Calculated properties

| Compound | System | Functional | Remark | Result |
|---|---|---|---|---|
| sublimation 1/2 Zn2(C9H18NO)2(Et)2(s) → ZnC11H23NO(g) (C9H18NO has SMILES CC1(C)CCCC(C)(C)N1[O-]) | molecular crystal, space group P1̄, Z = 1 per primitive cell, ordered model of a disordered crystal | r2SCAN+rVV10//rev-vdW-DF2 | the same calculation in rev-vdW-DF2 missed its lab check on differences between like compounds | static sublimation energy without vibrational contributions 137.0 kJ/mol; latent heat of sublimation at 298 K 133.7 kJ/mol |
| solid C20H44Cl2N4Si2 (SMILES CC(C)(C)N1CCN(C(C)(C)C)[Si]1(Cl)[Si]1(Cl)N(C(C)(C)C)CCN1C(C)(C)C) | molecular solid, P21/c, 4 f.u. per primitive cell | PBE0-D4//rev-vdW-DF2 | the same calculation in rev-vdW-DF2 missed its lab check on differences between like compounds | static sublimation energy without vibrational contributions 116.7 kJ/mol; ΔH_subl at 298 K (est., static energy less 2RT) 111.8 kJ/mol; van der Waals (D4) contribution to the static-lattice sublimation energy 137.1 kJ/mol |
| solid Fe(C14H14O) (C14H14O has SMILES CC(CC([O-])=C1C=CC=C1)c1cc[cH-]c1) | molecular crystal, P212121, Z = 4 (primitive cell) | PBE0-D4//rev-vdW-DF2 | the same calculation in rev-vdW-DF2 missed its lab check on differences between like compounds | static sublimation energy without vibrational contributions 101.8 kJ/mol; latent heat of sublimation at 298 K 95.8 kJ/mol; van der Waals (D4) contribution to the static-lattice sublimation energy 98.9 kJ/mol |
| solid Ga2(C8H5F3NO)2(OtBu)4 (C8H5F3NO has SMILES [O-]C(=Cc1ccccn1)C(F)(F)F) | molecular solid, space group: P21/c, formula units per primitive cell: 4, packing: hypothetical, from the Al analog | r2SCAN-D4//rev-vdW-DF2 | the same calculation in rev-vdW-DF2 missed its lab check on differences between like compounds | static sublimation energy without vibrational contributions 150.7 kJ/mol; ΔH_subl at 298 K (est., static energy less 2RT) 145.7 kJ/mol; van der Waals (D4) contribution to the static-lattice sublimation energy 105.6 kJ/mol |
| solid La(C5Me5)2(C5HMe4) (C5HMe4 has SMILES Cc1c(C)c(C)[cH-]c1C) | molecular solid, space group: P1̄, formula units per primitive cell: 4, packing: hypothetical, from the Dy analog | PBE0-D4//rev-vdW-DF2 | the same calculation in rev-vdW-DF2 missed its lab check on differences between like compounds | static sublimation energy without vibrational contributions 115.2 kJ/mol; ΔH_subl at 298 K (est., static energy less 2RT) 110.2 kJ/mol; van der Waals (D4) contribution to the static-lattice sublimation energy 151.1 kJ/mol |
| solid CaMg(hmds)4 | molecular crystal in P1̄ with Z = 2 in the primitive cell, ordered approximant of a disordered structure | r2SCAN+rVV10//rev-vdW-DF2 | the same calculation in rev-vdW-DF2 missed its lab check on differences between like compounds | static sublimation energy without vibrational contributions 172.3 kJ/mol; ΔH_subl at 298 K (est., static energy less 2RT) 167.4 kJ/mol |
| the sublimation Ga2(CH2SiMe3)4(OSiMe3)2(s) → Ga2(CH2SiMe3)4(OSiMe3)2(g) (CH2SiMe3 has SMILES C[Si](C)(C)[CH2-]) | molecular crystal, space group P-1, 2 formula units per primitive cell, hypothetical packing copied from the In analogue | rev-vdW-DF2 | this method missed its lab check on differences between like compounds; this functional's sublimation energies depend on the pseudopotentials | static sublimation energy without vibrational contributions 160.9 kJ/mol; ΔH_subl at 298 K (est., static energy less 2RT) 156.0 kJ/mol; intermolecular cohesive energy (molecules fixed in their crystal conformation) 167.3 kJ/mol; ΔE_intra (crystal conformation → relaxed gas-phase conformation) -6.4 kJ/mol |
| solid La(C9H15O2)3(bipy) (C9H15O2 has SMILES CC(C)C(=O)C=C([O-])C(C)C) | molecular crystal, space group P-1, 4 formula units per primitive cell, hypothetical packing copied from the Er analogue | r2SCAN-D4//rev-vdW-DF2 | the same calculation in rev-vdW-DF2 missed its lab check on differences between like compounds | static sublimation energy without vibrational contributions 179.4 kJ/mol; ΔH_subl at 298 K (est., static energy less 2RT) 174.5 kJ/mol; van der Waals (D4) contribution to the static-lattice sublimation energy 124.9 kJ/mol |
| solid Cr(C10H10)(CO)3 (C10H10 has SMILES CC1=Cc2ccccc2C1) | molecular crystal, P212121, Z = 4 (primitive cell) | PBE0-D4//rev-vdW-DF2 | the same calculation in rev-vdW-DF2 missed its lab check on differences between like compounds | static sublimation energy without vibrational contributions 111.0 kJ/mol; latent heat of sublimation at 298 K 105.4 kJ/mol; van der Waals (D4) contribution to the static-lattice sublimation energy 104.4 kJ/mol |
| the sublimation In2(C4H11OSi)2(CH2SiMe3)4(s) → In2(C4H11OSi)2(CH2SiMe3)4(g) (C4H11OSi has SMILES C[Si](C)(C)C[O-], CH2SiMe3 has SMILES C[Si](C)(C)[CH2-]) | molecular crystal, space group P-1, 2 formula units per primitive cell, hypothetical packing copied from the Ga analogue | r2SCAN+rVV10//rev-vdW-DF2 | the same calculation in rev-vdW-DF2 missed its lab check on differences between like compounds | static sublimation energy without vibrational contributions 163.2 kJ/mol; latent heat of sublimation at 298 K 159.5 kJ/mol |
| sublimation 1/2 Mn2(C9H20N3)2(hmds)2(s) → MnC15H38N4Si2(g) (C9H20N3 has SMILES CCN(CC)C(=[N-])N(CC)CC) | molecular solid, P1̄, 2 f.u. per primitive cell | PBE0-D4//rev-vdW-DF2 | the same calculation in rev-vdW-DF2 missed its lab check on differences between like compounds; the crystal's bond lengths may be wrong, to judge by measurements | static sublimation energy without vibrational contributions 208.5 kJ/mol; ΔH_subl at 298 K (est., static energy less 2RT) 203.5 kJ/mol |
| solid Lu(C8H17N2)3 (C8H17N2 has SMILES CC[N-]C(C)=NC(C)(C)C) | molecular solid, space group: P21/c, formula units per primitive cell: 4, packing: hypothetical, from the Gd analog | rev-vdW-DF2 | this method missed its lab check on differences between like compounds; this functional's sublimation energies depend on the pseudopotentials | static sublimation energy without vibrational contributions 149.4 kJ/mol; ΔH_subl at 298 K (est., static energy less 2RT) 144.4 kJ/mol; intermolecular cohesive energy (molecules fixed in their crystal conformation) 160.5 kJ/mol; ΔE_intra (crystal conformation → relaxed gas-phase conformation) -11.1 kJ/mol |
| solid Sc(C13H28N3)(C5H5)2 (C13H28N3 has SMILES CC(C)N=C([N-]C(C)C)N(C(C)C)C(C)C) | molecular solid, space group: P21/c, formula units per primitive cell: 4, packing: hypothetical, from the Y analog | PBE0-D4//rev-vdW-DF2 | the same calculation in rev-vdW-DF2 missed its lab check on differences between like compounds | static sublimation energy without vibrational contributions 117.4 kJ/mol; ΔH_subl at 298 K (est., static energy less 2RT) 112.4 kJ/mol; van der Waals (D4) contribution to the static-lattice sublimation energy 134.5 kJ/mol |
| solid Cr(C10H15N)(CO)3 (C10H15N has SMILES CC(c1ccccc1)N(C)C) | molecular crystal, P212121, Z = 4 (primitive cell) | r2SCAN-D4//rev-vdW-DF2 | the same calculation in rev-vdW-DF2 missed its lab check on differences between like compounds | static sublimation energy without vibrational contributions 110.1 kJ/mol; latent heat of sublimation at 298 K 104.5 kJ/mol; van der Waals (D4) contribution to the static-lattice sublimation energy 61.2 kJ/mol |
| solid Er(C14H26NO2)3 (C14H26NO2 has SMILES COCCN=C(C=C([O-])C(C)(C)C)C(C)(C)C) | molecular solid, P21/c, 4 f.u. per primitive cell | r2SCAN+rVV10//rev-vdW-DF2 | the same calculation in rev-vdW-DF2 missed its lab check on differences between like compounds | static sublimation energy without vibrational contributions 194.2 kJ/mol; ΔH_subl at 298 K (est., static energy less 2RT) 189.2 kJ/mol |
| solid Zr(C6H6NO)2(OtBu)2 (C6H6NO has SMILES [O-]Cc1ccccn1) | molecular crystal, space group P21/c, 8 formula units per primitive cell, hypothetical packing copied from the Ti analogue | PBE0-D4//rev-vdW-DF2 | the same calculation in rev-vdW-DF2 missed its lab check on differences between like compounds | static sublimation energy without vibrational contributions 140.1 kJ/mol; ΔH_subl at 298 K (est., static energy less 2RT) 135.1 kJ/mol; van der Waals (D4) contribution to the static-lattice sublimation energy 135.5 kJ/mol |
| solid Pd(C11H21N2)(allyl) (C11H21N2 has SMILES CC(=CC(C)=NC(C)C)[N-]C(C)C) | molecular solid, P21/c, 4 f.u. per primitive cell | rev-vdW-DF2 | this method missed its lab check on differences between like compounds; this functional's sublimation energies depend on the pseudopotentials | static sublimation energy without vibrational contributions 121.2 kJ/mol; ΔH_subl at 298 K (est., static energy less 2RT) 116.2 kJ/mol; intermolecular cohesive energy (molecules fixed in their crystal conformation) 122.5 kJ/mol; ΔE_intra (crystal conformation → relaxed gas-phase conformation) -1.3 kJ/mol |
| solid Gd(C10H10F7O2)3(bipy) (C10H10F7O2 has SMILES CC(C)(C)C(=O)C=C([O-])C(F)(F)C(F)(F)C(F)(F)F) | molecular solid, space group: P21/c, formula units per primitive cell: 4, packing: hypothetical, from the Dy analog | rev-vdW-DF2 | this method missed its lab check on differences between like compounds; this functional's sublimation energies depend on the pseudopotentials | static sublimation energy without vibrational contributions 193.4 kJ/mol; ΔH_subl at 298 K (est., static energy less 2RT) 188.5 kJ/mol; intermolecular cohesive energy (molecules fixed in their crystal conformation) 215.7 kJ/mol; ΔE_intra (crystal conformation → relaxed gas-phase conformation) -22.3 kJ/mol |
| reaction (1/2) Mn₂(C₈H₂₀O₄Sb)₄(cr) → MnC₁₆H₄₀O₈Sb₂(g) | molecular solid, space group: P1̄, formula units per primitive cell: 1 | PBE0-D4//rev-vdW-DF2 | the same calculation in rev-vdW-DF2 missed its lab check on differences between like compounds | static sublimation energy without vibrational contributions 194.7 kJ/mol; ΔH_subl at 298 K (est., static energy less 2RT) 189.7 kJ/mol |
| sublimation 1/2 Zr2(C12H22N2Si2)2(NMe2)4(s) → ZrC16H34N4Si2(g) | molecular solid, C2/c, 2 f.u. per primitive cell | rev-vdW-DF2 | this method missed its lab check on differences between like compounds; this functional's sublimation energies depend on the pseudopotentials | static sublimation energy without vibrational contributions 169.7 kJ/mol; ΔH_subl at 298 K (est., static energy less 2RT) 164.8 kJ/mol |
| solid C24H54Ge3O3 (SMILES C[C](C)(C)[Ge]1([C](C)(C)C)[O][Ge]([C](C)(C)C)([C](C)(C)C)[O][Ge]([C](C)(C)C)([C](C)(C)C)[O]1) | molecular crystal, space group R-3c, 2 formula units per primitive cell, hypothetical packing copied from the Si analogue | rev-vdW-DF2 | this method missed its lab check on differences between like compounds; this functional's sublimation energies depend on the pseudopotentials | static sublimation energy without vibrational contributions 152.5 kJ/mol; ΔH_subl at 298 K (est., static energy less 2RT) 147.6 kJ/mol; intermolecular cohesive energy (molecules fixed in their crystal conformation) 156.8 kJ/mol; ΔE_intra (crystal conformation → relaxed gas-phase conformation) -4.3 kJ/mol |
| solid Cr(C14H17)2 (C14H17 has SMILES Cc1cc2c(C)c(C)c(C)c(C)c2[cH-]1) | molecular crystal, space group C2/c, 2 formula units per primitive cell | r2SCAN+rVV10//rev-vdW-DF2 | the same calculation in rev-vdW-DF2 missed its lab check on differences between like compounds | static sublimation energy without vibrational contributions 162.3 kJ/mol; ΔH_subl at 298 K (est., static energy less 2RT) 157.4 kJ/mol |
| solid Fe(C9H15O2)3 (C9H15O2 has SMILES CCCCC(C(C)=O)=C(C)[O-]) | molecular solid, space group: P1̄, formula units per primitive cell: 2, packing: hypothetical, from the Co analog | r2SCAN+rVV10//rev-vdW-DF2 | the same calculation in rev-vdW-DF2 missed its lab check on differences between like compounds | static sublimation energy without vibrational contributions 203.0 kJ/mol; ΔH_subl at 298 K (est., static energy less 2RT) 198.1 kJ/mol |
| solid C6H18AsCl2NSi2 (SMILES C[Si](C)(C)N([As](Cl)Cl)[Si](C)(C)C) | molecular solid, P1̄, 2 f.u. per primitive cell | rev-vdW-DF2 | this method missed its lab check on differences between like compounds; this functional's sublimation energies depend on the pseudopotentials | static sublimation energy without vibrational contributions 98.3 kJ/mol; latent heat of sublimation at 298 K 94.6 kJ/mol; intermolecular cohesive energy (molecules fixed in their crystal conformation) 103.7 kJ/mol; ΔE_intra (crystal conformation → relaxed gas-phase conformation) -5.5 kJ/mol |
| solid Fe(C6H6O)(CO)3 (C6H6O has SMILES C=c1ccoc1=C) | molecular crystal, space group P2/c, 4 formula units per primitive cell | rev-vdW-DF2 | this method missed its lab check on differences between like compounds; this functional's sublimation energies depend on the pseudopotentials | static sublimation energy without vibrational contributions 80.6 kJ/mol; latent heat of sublimation at 298 K 75.2 kJ/mol; intermolecular cohesive energy (molecules fixed in their crystal conformation) 81.5 kJ/mol; ΔE_intra (crystal conformation → relaxed gas-phase conformation) -0.9 kJ/mol |
| sublimation 2 Zn(C4H7)2(s) → Zn2C16H28(g) (C4H7 has SMILES [CH-]=C(C)C) | chain structure, space group P21, 16 formula units per primitive cell | r2SCAN+rVV10//rev-vdW-DF2 | the same calculation in rev-vdW-DF2 missed its lab check on differences between like compounds | static sublimation energy without vibrational contributions 177.2 kJ/mol; ΔH_subl at 298 K (est., static energy less 2RT) 172.2 kJ/mol |
| the sublimation Zr2(C7H17N2O)2(OiPr)6(s) → Zr2(C7H17N2O)2(OiPr)6(g) (C7H17N2O has SMILES CN(C)CC([O-])CN(C)C) | molecular crystal, space group C2/c, 4 formula units per primitive cell, an ordered model of a disordered crystal | r2SCAN-D4//rev-vdW-DF2 | the same calculation in rev-vdW-DF2 missed its lab check on differences between like compounds | static sublimation energy without vibrational contributions 163.5 kJ/mol; ΔH_subl at 298 K (est., static energy less 2RT) 158.6 kJ/mol; van der Waals (D4) contribution to the static-lattice sublimation energy 117.2 kJ/mol |
| sublimation Ga2(C6H15OSi)4H2(s) → Ga2(C6H15OSi)4H2(g) (C6H15OSi has SMILES CC(C)(C)[Si](C)(C)[O-]) | molecular crystal, space group Pbcn, 4 formula units per primitive cell, hypothetical packing copied from the Al analogue | r2SCAN-D4//rev-vdW-DF2 | the same calculation in rev-vdW-DF2 missed its lab check on differences between like compounds | static sublimation energy without vibrational contributions 138.3 kJ/mol; ΔH_subl at 298 K (est., static energy less 2RT) 133.4 kJ/mol; van der Waals (D4) contribution to the static-lattice sublimation energy 107.5 kJ/mol |
| solid Sm(hfac)3(C3H4N2)2 (C3H4N2 has SMILES c1cn[nH]c1) | molecular solid, P21/c, 4 f.u. per primitive cell | r2SCAN-D4//rev-vdW-DF2 | the same calculation in rev-vdW-DF2 missed its lab check on differences between like compounds | static sublimation energy without vibrational contributions 146.1 kJ/mol; ΔH_subl at 298 K (est., static energy less 2RT) 141.2 kJ/mol; van der Waals (D4) contribution to the static-lattice sublimation energy 94.9 kJ/mol |
| solid C8H20Sb2 (SMILES C[CH2][Sb]([CH2]C)[Sb]([CH2]C)[CH2]C) | molecular crystal, space group P21/c, 4 formula units per primitive cell | r2SCAN-D4//rev-vdW-DF2 | the same calculation in rev-vdW-DF2 missed its lab check on differences between like compounds; the crystal's bond lengths may be wrong, to judge by measurements; the crystal's structure is less sure, from a coarse mesh | static sublimation energy without vibrational contributions 101.3 kJ/mol; latent heat of sublimation at 298 K 99.1 kJ/mol; van der Waals (D4) contribution to the static-lattice sublimation energy 57.8 kJ/mol |
| solid Fe(C13H19)2 (C13H19 has SMILES C=C(C)[CH-]C1=CCC2CC1C2(C)C) | molecular crystal, P21, Z = 2 (primitive cell) | r2SCAN-D4//rev-vdW-DF2 | the same calculation in rev-vdW-DF2 missed its lab check on differences between like compounds | static sublimation energy without vibrational contributions 113.3 kJ/mol; ΔH_subl at 298 K (est., static energy less 2RT) 108.3 kJ/mol; van der Waals (D4) contribution to the static-lattice sublimation energy 85.9 kJ/mol |
| solid Pt(C9H12F6NO2)2 (C9H12F6NO2 has SMILES COCCN=C(C)CC([O-])(C(F)(F)F)C(F)(F)F) | P1̄ molecular crystal, 1 f.u. per primitive unit cell, hypothetical packing using the Pd analogue as template | rev-vdW-DF2 | this method missed its lab check on differences between like compounds; this functional's sublimation energies depend on the pseudopotentials | static sublimation energy without vibrational contributions 165.7 kJ/mol; latent heat of sublimation at 298 K 159.9 kJ/mol; intermolecular cohesive energy (molecules fixed in their crystal conformation) 176.9 kJ/mol; ΔE_intra (crystal conformation → relaxed gas-phase conformation) -11.2 kJ/mol |